Relaxed structures from a DFT study of Nb at the (11-22)[1-100] symmetric tilt grain boundary in hcp Ru

They can include metastable forms and reference structures, such as a clean host or a free molecule. Learned potentials proposed many of the starting structures, and made any amorphous part.

A slab (NbRu175), relaxed in r2SCAN with the first 24 atoms held:
176
Lattice="9.3673 5.0477 0 0 10.0955 0 0 0 36.82" pbc="T T F"
Ru 3.11 3.058 16.586
Ru 3.917 5.582 16.586
Ru 8.601 5.582 16.586
Ru 3.11 8.106 16.586
Ru 7.793 8.106 16.586
Ru 3.917 10.629 16.586
Ru 8.601 10.63 16.586
Ru 7.793 13.153 16.586
Ru 0.765 2.327 17.836
Ru 1.579 4.851 17.836
Ru 6.262 4.851 17.836
Ru 0.765 7.375 17.836
Ru 5.448 7.375 17.836
Ru 1.579 9.899 17.836
Ru 6.262 9.899 17.836
Ru 5.448 12.423 17.836
Ru 3.112 3.066 19.086
Ru 3.915 5.59 19.086
Ru 8.599 5.59 19.086
Ru 3.112 8.114 19.086
Ru 7.795 8.114 19.086
Ru 3.915 10.637 19.086
Ru 8.599 10.637 19.086
Ru 7.795 13.161 19.086
Ru 5.557 4.532 6.431
Ru 1.509 1.976 6.451
Ru 0.737 4.465 6.454
Ru 1.534 7.012 6.498
Ru 6.231 7.07 6.489
Ru 0.791 9.536 6.489
Ru 5.493 9.563 6.497
Ru 6.216 12.097 6.491
Nb 3.214 3.817 7.321
Ru 8.559 6.321 7.482
Ru 3.91 6.38 7.477
Ru 3.136 8.852 7.466
Ru 7.818 8.853 7.488
Ru 3.873 11.363 7.472
Ru 8.573 11.386 7.479
Ru 7.832 13.887 7.487
Ru 0.77 3.049 8.645
Ru 5.464 3.061 8.642
Ru 1.562 5.58 8.623
Ru 6.252 5.579 8.632
Ru 0.768 8.12 8.641
Ru 1.586 10.634 8.63
Ru 6.264 10.638 8.647
Ru 5.456 8.119 8.653
Ru 3.118 2.345 9.772
Ru 3.893 4.873 9.757
Ru 8.575 4.881 9.768
Ru 3.127 7.389 9.76
Ru 7.815 7.403 9.762
Ru 3.894 9.921 9.768
Ru 8.582 9.925 9.76
Ru 7.82 12.449 9.768
Ru 0.781 1.607 10.925
Ru 1.568 4.129 10.923
Ru 6.249 4.137 10.93
Ru 0.78 6.653 10.933
Ru 5.468 6.668 10.933
Ru 1.564 9.174 10.928
Ru 6.246 9.177 10.932
Ru 5.462 11.704 10.928
Ru 3.905 3.429 12.052
Ru 7.805 5.948 12.055
Ru 3.118 5.953 12.055
Ru 3.907 8.469 12.052
Ru 8.59 8.473 12.054
Ru 3.122 10.988 12.051
Ru 7.806 10.997 12.053
Ru 8.589 13.521 12.055
Ru 1.562 2.684 13.21
Ru 0.783 5.207 13.206
Ru 5.465 5.21 13.208
Ru 1.562 7.73 13.205
Ru 6.247 7.733 13.214
Ru 0.781 10.255 13.212
Ru 5.467 10.257 13.214
Ru 6.243 12.78 13.208
Ru 3.12 4.488 14.331
Ru 7.802 4.49 14.332
Ru 3.908 7.014 14.335
Ru 8.594 7.013 14.333
Ru 3.119 9.541 14.329
Ru 7.804 9.537 14.332
Ru 3.91 12.06 14.334
Ru 8.594 12.06 14.334
Ru 1.581 1.245 15.512
Ru 0.765 3.768 15.511
Ru 5.448 3.769 15.511
Ru 1.58 6.293 15.512
Ru 6.263 6.292 15.512
Ru 0.766 8.817 15.509
Ru 5.448 8.816 15.51
Ru 6.264 11.341 15.514
Ru 1.581 1.254 20.162
Ru 0.763 3.777 20.163
Ru 5.447 3.777 20.163
Ru 1.581 6.302 20.162
Ru 6.264 6.301 20.162
Ru 0.763 8.825 20.163
Ru 5.446 8.825 20.163
Ru 6.264 11.349 20.162
Ru 3.121 4.498 21.344
Ru 7.805 4.498 21.344
Ru 3.908 7.021 21.343
Ru 8.592 7.021 21.343
Ru 3.121 9.545 21.344
Ru 7.805 9.545 21.344
Ru 3.908 12.069 21.343
Ru 8.592 12.069 21.343
Ru 1.563 2.693 22.461
Ru 0.782 5.217 22.462
Ru 5.466 5.217 22.462
Ru 1.563 7.74 22.46
Ru 6.247 7.741 22.461
Ru 0.782 10.265 22.461
Ru 5.466 10.265 22.461
Ru 6.247 12.788 22.461
Ru 3.906 3.427 23.618
Ru 3.122 5.951 23.619
Ru 7.806 5.951 23.62
Ru 3.906 8.475 23.618
Ru 8.59 8.475 23.619
Ru 3.122 10.999 23.62
Ru 7.806 10.999 23.62
Ru 8.59 13.523 23.618
Ru 0.784 1.631 24.754
Ru 1.56 4.155 24.753
Ru 6.243 4.155 24.753
Ru 0.784 6.679 24.754
Ru 5.467 6.679 24.754
Ru 1.56 9.203 24.753
Ru 6.243 9.203 24.753
Ru 5.467 11.727 24.754
Ru 3.12 2.345 25.89
Ru 3.908 4.868 25.89
Ru 8.592 4.868 25.89
Ru 3.12 7.393 25.89
Ru 7.804 7.393 25.89
Ru 3.908 9.916 25.89
Ru 8.592 9.916 25.89
Ru 7.804 12.44 25.89
Ru 0.791 3.091 27.05
Ru 5.474 3.092 27.05
Ru 1.554 5.616 27.052
Ru 6.238 5.616 27.052
Ru 0.791 8.139 27.05
Ru 5.474 8.139 27.05
Ru 1.554 10.663 27.052
Ru 6.238 10.663 27.052
Ru 3.105 3.794 28.171
Ru 3.923 6.319 28.172
Ru 8.607 6.319 28.172
Ru 3.105 8.842 28.171
Ru 7.789 8.842 28.171
Ru 3.923 11.367 28.172
Ru 8.607 11.367 28.172
Ru 7.789 13.89 28.171
Ru 1.546 2.014 29.343
Ru 0.8 4.538 29.342
Ru 5.484 4.538 29.342
Ru 1.546 7.061 29.343
Ru 6.229 7.061 29.343
Ru 0.8 9.586 29.342
Ru 5.484 9.586 29.342
Ru 6.229 12.109 29.343
Ru 3.881 2.729 30.319
Ru 3.148 5.249 30.32
Ru 7.832 5.249 30.32
Ru 3.881 7.777 30.319
Ru 8.564 7.777 30.319
Ru 3.148 10.297 30.32
Ru 7.832 10.297 30.32
Ru 8.564 12.825 30.319

A slab (NbRu175), relaxed in r2SCAN with the first 24 atoms held:
176
Lattice="9.3673 5.0477 0 0 10.0955 0 0 0 36.82" pbc="T T F"
Ru 3.11 3.058 16.586
Ru 3.917 5.582 16.586
Ru 8.601 5.582 16.586
Ru 3.11 8.106 16.586
Ru 7.793 8.106 16.586
Ru 3.917 10.629 16.586
Ru 8.601 10.63 16.586
Ru 7.793 13.153 16.586
Ru 0.765 2.327 17.836
Ru 1.579 4.851 17.836
Ru 6.262 4.851 17.836
Ru 0.765 7.375 17.836
Ru 5.448 7.375 17.836
Ru 1.579 9.899 17.836
Ru 6.262 9.899 17.836
Ru 5.448 12.423 17.836
Ru 3.112 3.066 19.086
Ru 3.915 5.59 19.086
Ru 8.599 5.59 19.086
Ru 3.112 8.114 19.086
Ru 7.795 8.114 19.086
Ru 3.915 10.637 19.086
Ru 8.599 10.637 19.086
Ru 7.795 13.161 19.086
Ru 1.539 1.993 6.498
Ru 0.804 4.513 6.497
Ru 5.488 4.513 6.497
Ru 1.539 7.041 6.498
Ru 6.223 7.041 6.498
Ru 0.804 9.56 6.497
Ru 5.488 9.56 6.497
Ru 6.223 12.088 6.498
Ru 3.142 3.807 7.473
Ru 3.887 6.331 7.472
Ru 8.571 6.331 7.472
Ru 3.142 8.855 7.473
Ru 7.825 8.855 7.473
Ru 3.887 11.379 7.472
Ru 8.571 11.379 7.472
Ru 7.825 13.903 7.473
Ru 0.764 3.061 8.645
Ru 5.447 3.061 8.645
Ru 1.58 5.585 8.644
Ru 6.264 5.585 8.644
Ru 0.764 8.108 8.645
Ru 5.447 8.108 8.645
Ru 1.58 10.633 8.644
Ru 6.264 10.633 8.644
Ru 3.132 2.359 9.763
Ru 3.895 4.882 9.761
Ru 8.579 4.882 9.761
Ru 3.132 7.407 9.763
Ru 7.816 7.407 9.763
Ru 3.895 9.93 9.761
Ru 8.579 9.93 9.761
Ru 7.815 12.454 9.763
Ru 0.779 1.607 10.931
Ru 1.565 4.131 10.931
Ru 6.249 4.131 10.931
Ru 0.779 6.655 10.931
Ru 5.463 6.655 10.931
Ru 1.565 9.179 10.931
Ru 6.249 9.178 10.931
Ru 5.463 11.703 10.931
Ru 3.905 3.428 12.053
Ru 3.122 5.951 12.052
Ru 7.806 5.951 12.052
Ru 3.906 8.475 12.053
Ru 8.589 8.475 12.053
Ru 3.122 10.999 12.052
Ru 7.806 10.999 12.052
Ru 8.589 13.523 12.053
Ru 1.561 2.684 13.21
Ru 0.783 5.208 13.21
Ru 5.466 5.208 13.21
Ru 1.561 7.731 13.21
Ru 6.245 7.731 13.21
Ru 0.783 10.256 13.21
Ru 5.466 10.256 13.21
Ru 6.245 12.779 13.21
Ru 3.119 4.49 14.332
Ru 7.803 4.49 14.332
Ru 3.91 7.013 14.333
Ru 8.593 7.013 14.333
Ru 3.119 9.538 14.332
Ru 7.803 9.538 14.331
Ru 3.91 12.06 14.333
Ru 8.593 12.06 14.333
Ru 1.579 1.245 15.513
Ru 0.765 3.768 15.511
Ru 5.448 3.768 15.511
Ru 1.579 6.293 15.513
Ru 6.263 6.293 15.513
Ru 0.765 8.816 15.511
Ru 5.448 8.816 15.511
Ru 6.263 11.341 15.513
Ru 1.58 1.255 20.163
Ru 0.763 3.777 20.164
Ru 5.446 3.777 20.164
Ru 1.581 6.304 20.162
Ru 6.263 6.303 20.164
Ru 0.762 8.826 20.164
Ru 5.446 8.825 20.165
Ru 6.264 11.349 20.162
Ru 3.122 4.498 21.342
Ru 7.805 4.497 21.343
Ru 3.909 7.022 21.345
Ru 8.593 7.021 21.343
Ru 3.12 9.545 21.342
Ru 7.804 9.545 21.343
Ru 3.908 12.067 21.343
Ru 8.591 12.068 21.343
Ru 1.564 2.695 22.462
Ru 0.78 5.22 22.46
Ru 5.466 5.216 22.465
Ru 1.562 7.741 22.459
Ru 6.247 7.739 22.459
Ru 0.784 10.265 22.464
Ru 5.465 10.265 22.463
Ru 6.246 12.788 22.463
Ru 3.913 3.43 23.609
Ru 3.118 5.947 23.62
Ru 7.805 5.953 23.615
Ru 3.903 8.469 23.62
Ru 8.591 8.474 23.616
Ru 3.123 11.002 23.618
Ru 7.805 10.998 23.622
Ru 8.591 13.522 23.616
Ru 6.247 4.158 24.745
Ru 0.783 1.633 24.758
Ru 1.549 4.161 24.758
Ru 0.791 6.677 24.756
Ru 5.469 6.679 24.757
Ru 1.56 9.206 24.758
Ru 6.242 9.205 24.76
Ru 5.464 11.728 24.767
Ru 3.109 2.362 25.876
Ru 3.909 4.857 25.901
Ru 8.582 4.868 25.884
Ru 3.122 7.385 25.895
Ru 7.806 7.393 25.889
Ru 3.917 9.901 25.874
Ru 8.604 9.912 25.891
Ru 7.801 12.438 25.887
Ru 0.805 3.082 27.066
Ru 5.495 3.103 27.054
Ru 1.544 5.618 27.051
Ru 6.24 5.627 27.055
Ru 0.783 8.134 27.052
Ru 5.475 8.14 27.055
Ru 6.257 10.649 27.051
Ru 1.528 10.653 27.061
Ru 3.09 3.825 28.183
Ru 3.939 6.315 28.171
Ru 8.603 6.318 28.181
Ru 3.084 8.812 28.175
Ru 7.792 8.838 28.173
Nb 3.921 11.352 28.228
Ru 8.597 11.366 28.174
Ru 7.795 13.89 28.179
Ru 5.48 4.532 29.341
Ru 6.232 7.035 29.348
Ru 0.803 9.579 29.343
Ru 1.522 2.002 29.389
Ru 0.794 4.534 29.351
Ru 1.534 7.045 29.36
Ru 5.513 9.532 29.382
Ru 6.245 12.143 29.409
Ru 7.834 5.239 30.332
Ru 3.153 5.273 30.327
Ru 3.868 7.799 30.323
Ru 8.543 7.787 30.326
Ru 7.834 10.294 30.329
Ru 8.592 12.816 30.319
Ru 3.884 2.744 30.366
Ru 3.131 10.285 30.375

A slab (NbRu176, net moment 0.2 μB), relaxed in r2SCAN with the first 24 atoms held:
177
Lattice="9.3673 5.0477 0 0 10.0955 0 0 0 36.82" pbc="T T F"
Ru 3.11 3.058 16.586
Ru 3.917 5.582 16.586
Ru 8.601 5.582 16.586
Ru 3.11 8.106 16.586
Ru 7.793 8.106 16.586
Ru 3.917 10.629 16.586
Ru 8.601 10.63 16.586
Ru 7.793 13.153 16.586
Ru 0.765 2.327 17.836
Ru 1.579 4.851 17.836
Ru 6.262 4.851 17.836
Ru 0.765 7.375 17.836
Ru 5.448 7.375 17.836
Ru 1.579 9.899 17.836
Ru 6.262 9.899 17.836
Ru 5.448 12.423 17.836
Ru 3.112 3.066 19.086
Ru 3.915 5.59 19.086
Ru 8.599 5.59 19.086
Ru 3.112 8.114 19.086
Ru 7.795 8.114 19.086
Ru 3.915 10.637 19.086
Ru 8.599 10.637 19.086
Ru 7.795 13.161 19.086
Ru 1.539 1.993 6.498
Ru 0.804 4.513 6.497
Ru 5.488 4.513 6.497
Ru 1.539 7.041 6.498
Ru 6.223 7.041 6.498
Ru 0.804 9.56 6.497
Ru 5.488 9.56 6.497
Ru 6.223 12.088 6.498
Ru 3.141 3.807 7.473
Ru 3.887 6.331 7.472
Ru 8.57 6.331 7.472
Ru 3.141 8.855 7.473
Ru 7.825 8.855 7.473
Ru 3.887 11.379 7.472
Ru 8.57 11.379 7.472
Ru 7.825 13.902 7.473
Ru 0.764 3.061 8.645
Ru 5.447 3.061 8.645
Ru 1.58 5.585 8.644
Ru 6.264 5.585 8.644
Ru 0.764 8.108 8.645
Ru 5.447 8.108 8.645
Ru 1.58 10.633 8.644
Ru 6.264 10.633 8.644
Ru 3.132 2.359 9.763
Ru 3.895 4.882 9.761
Ru 8.579 4.882 9.761
Ru 3.132 7.406 9.763
Ru 7.815 7.406 9.763
Ru 3.895 9.93 9.761
Ru 8.579 9.93 9.761
Ru 7.815 12.454 9.763
Ru 0.779 1.607 10.931
Ru 1.565 4.131 10.931
Ru 6.248 4.131 10.931
Ru 0.779 6.655 10.931
Ru 5.463 6.655 10.931
Ru 1.565 9.178 10.931
Ru 6.249 9.178 10.931
Ru 5.463 11.703 10.931
Ru 3.905 3.427 12.053
Ru 3.122 5.951 12.052
Ru 7.805 5.951 12.052
Ru 3.905 8.475 12.053
Ru 8.589 8.475 12.053
Ru 3.122 10.999 12.052
Ru 7.806 10.999 12.052
Ru 8.589 13.523 12.053
Ru 1.561 2.684 13.21
Ru 0.783 5.208 13.21
Ru 5.466 5.208 13.21
Ru 1.561 7.731 13.21
Ru 6.245 7.731 13.21
Ru 0.783 10.256 13.21
Ru 5.466 10.256 13.21
Ru 6.245 12.779 13.21
Ru 3.119 4.49 14.332
Ru 7.803 4.49 14.332
Ru 3.91 7.012 14.333
Ru 8.593 7.012 14.333
Ru 3.119 9.538 14.332
Ru 7.803 9.537 14.332
Ru 3.91 12.06 14.333
Ru 8.594 12.06 14.333
Ru 1.58 1.245 15.513
Ru 0.765 3.768 15.511
Ru 5.448 3.768 15.511
Ru 1.58 6.293 15.513
Ru 6.263 6.293 15.513
Ru 0.765 8.816 15.511
Ru 5.449 8.816 15.511
Ru 6.263 11.34 15.513
Ru 1.581 1.254 20.162
Ru 0.762 3.776 20.163
Ru 5.446 3.777 20.163
Ru 1.581 6.301 20.162
Ru 6.264 6.302 20.163
Ru 0.763 8.824 20.163
Ru 5.446 8.825 20.163
Ru 6.264 11.349 20.162
Ru 3.122 4.498 21.346
Ru 7.805 4.498 21.345
Ru 3.908 7.022 21.343
Ru 8.592 7.021 21.342
Ru 3.12 9.545 21.344
Ru 7.804 9.546 21.343
Ru 3.908 12.068 21.343
Ru 8.592 12.07 21.343
Ru 1.563 2.692 22.462
Ru 0.781 5.218 22.459
Ru 5.465 5.217 22.463
Ru 1.561 7.74 22.461
Ru 6.247 7.739 22.46
Ru 0.783 10.265 22.462
Ru 5.467 10.266 22.461
Ru 6.246 12.791 22.46
Ru 3.907 3.427 23.622
Ru 3.123 5.95 23.618
Ru 7.806 5.953 23.621
Ru 3.908 8.476 23.619
Ru 8.589 8.473 23.62
Ru 3.124 11.001 23.621
Ru 7.804 10.999 23.616
Ru 8.59 13.527 23.618
Ru 1.562 4.155 24.749
Ru 1.562 9.202 24.747
Ru 0.783 1.633 24.75
Ru 6.244 4.151 24.756
Ru 0.784 6.673 24.76
Ru 5.47 6.678 24.756
Ru 6.243 9.201 24.753
Ru 5.465 11.724 24.754
Ru 3.121 2.342 25.896
Ru 3.909 4.869 25.889
Ru 8.593 4.862 25.896
Ru 3.121 7.395 25.888
Ru 7.811 7.387 25.897
Ru 3.905 9.917 25.897
Ru 8.591 9.92 25.882
Ru 7.803 12.439 25.892
Ru 0.774 3.105 27.036
Ru 0.786 8.122 27.021
Ru 1.557 10.664 27.042
Ru 5.471 3.086 27.054
Ru 1.566 5.61 27.058
Ru 6.247 5.612 27.06
Ru 5.474 8.134 27.054
Ru 6.237 10.657 27.05
Ru 7.778 8.862 28.135
Ru 3.129 3.807 28.175
Ru 3.92 6.324 28.172
Ru 8.603 6.313 28.193
Ru 3.107 8.833 28.172
Ru 3.918 11.362 28.185
Ru 8.603 11.36 28.173
Ru 7.798 13.867 28.183
Ru 1.573 2.005 29.347
Ru 5.453 4.53 29.339
Ru 0.798 4.553 29.342
Ru 1.545 7.068 29.341
Ru 5.526 9.587 29.342
Ru 6.225 12.12 29.346
Ru 6.221 7.049 29.362
Ru 0.788 9.572 29.386
Ru 3.895 2.713 30.344
Ru 3.141 5.242 30.319
Ru 7.836 5.249 30.341
Ru 3.891 7.791 30.32
Ru 7.83 10.283 30.326
Ru 8.597 7.768 30.375
Ru 3.163 10.275 30.373
Ru 8.573 12.782 30.35
Nb 0.719 0.927 31.413
